Computed values

crystal	system	method	remark	Hirshfeld moment of Sc [μB]	net spin moment [μB]
one Sc atom on free-standing graphene with a six-atom hole (one ring) whose 6 rim atoms are replaced by N	where it lands	r2SCAN+rVV10	the spin state depends on the k-mesh	0.39	0.97